LDA run on polar orthorhombic (Pca21) ZrO2 with In on 6.25% of the cation sites and compensating vacancies on 1.56% of the O sites, (001) film at -2% biaxial strain, one quasi-random Zr30In2O63 cell, single domain, axis 1 the long one and 3 along the polarization as counted from fluorite (remark: not checked against measurements) finished: C11 = 436 GPa, C22 = 391 GPa, C33 = 413 GPa, C23 = 156 GPa, C13 = 152 GPa, C12 = 207 GPa
vdW-DF2 run on SiMe3(OEt) adsorbed on TiN(111), with a full layer of O in the places of the next N, and H on one O in three, not dissociated, surface concentration 1.08E14 cm-2 (remark: not checked against measurements; an idealized termination) finished: energy of adsorption, negative when adsorption is favorable = -0.89 eV
optB88-vdW//rev-vdW-DF2 run on acac(ads) + NH3(ads) → Hacac(ads) + NH2(ads) on Mo(111), Hacac: acetylacetone (enol), acac: acetylacetonate (remark: not checked against measurements) finished: surface reaction energy ΔE, each adsorbate in its own cell = 0.40 eV
PBEsol (partly with r²SCAN force constants) + T-matrix run on 4H-SiC, Zn_C defect, 4H phase, h site of the C sublattice, +1 charge state, spin moment 3 μB (remark: not checked against measurements; the defect's scattering is probably a little low; a weak resonance can come from the cell's size; leaves out scattering by the defect's spin or reorientation; from a small supercell, whose images affect the defect strongly) finished: resonance frequency for phonon scattering = 3.8 THz
LAK on r²SCAN geometries run on a-InGaZnO4 (cooling rate 270 K/ps), In atom (bonded to 6 O; 3.03 Å from the defect) at an O vacancy holding two H (charge 0; as two H on metals; the missing O was bonded to 1 In, 1 Ga and 2 Zn; nearest metals Ga at 1.8 Å, Zn at 2.0 Å, In at 2.2 Å, Zn at 2.3 Å and In at 3.6 Å) (remark: such values missed their lab check, which had only other elements; a learned potential made the glass) finished: quadrupole coupling constant C_Q of ¹¹⁵In = 163 MHz
transition-state theory with Eckart tunneling on ωB97M-V//ωB97X-D3(BJ) run on gas-phase proton-transfer reaction WOCl4 + H2O2 → WO(OOH)Cl3 + HCl (remark: this method missed its lab check on rates) finished: base-10 logarithm of the high-pressure-limit probability of reaction per collision at 100 °C = -8.0, base-10 logarithm of the high-pressure-limit probability of reaction per collision at 200 °C = -7.4, base-10 logarithm of the high-pressure-limit probability of reaction per collision at 300 °C = -7.0, base-10 logarithm of the high-pressure-limit probability of reaction per collision at 400 °C = -6.6
B2GP-PLYP-D3(BJ)//ωB97X-D3(BJ) run on gas-phase dissociative ionization e⁻ + CoMe → Co⁺ + CH3 + 2 e⁻ (remark: not checked against measurements; the double hybrid and the other functionals disagree; spin-contaminated; an electronic state is unsure) finished: 0 K thermochemical threshold energy = 9.17 eV
r²SCAN+rVV10 run on titanium adatom on a free-standing trigonal-prismatic (2H) WS2 monolayer (remark: the same atoms are lower as another defect; such values missed their lab check) finished: (+/0) level relative to the valence band maximum = 1.31 eV, (+/0) level's depth below the conduction band minimum = 0.66 eV, absolute (+1/0) transition level (vacuum level = 0) = -4.64 eV, (0/-) level relative to the valence band maximum = 2.28 eV, (0/-) level's depth below the conduction band minimum = -0.31 eV, absolute (0/-1) transition level (vacuum level = 0) = -3.67 eV